First-principles data

dissociation of adsorbed Al(CH₃CH(CH₂)CH₃)I into Al(CH₃CH(CH₂)CH₃)* and I* on Al-terminated γ-TiAl(110) by rev-vdW-DF2 -> r(Al···I) of the scissile bond in the transition structure 3.24 angstrom, modulus of the imaginary harmonic frequency of the transition structure on a rigid slab 21 cm⁻¹, net Bader charge of the adsorbate at the transition state -0.69 e, change in forward activation energy on including zero-point energy 0.00 eV
surface reaction Al(C₂H₅)₃I_ads → Al(C₂H₅)₃_ads + I_ads on Al₃Sc(111), Al/Sc termination by rev-vdW-DF2 -> r(Al···I) of the scissile bond in the transition structure 3.54 angstrom, modulus of the imaginary harmonic frequency of the transition structure on a rigid slab 21 cm⁻¹, net Bader charge of the adsorbate at the transition state -0.83 e, change in forward activation energy on including zero-point energy 0.00 eV